Au6CTe (P-6m2, no. 187)
functional: TPSS
calculated energy gap: 0.00 eV

YSc2AlN4 (Cm, no. 8), +1.5% biaxial strain in the (100) plane
functional: r2SCAN
electron effective mass: 0.32 m_0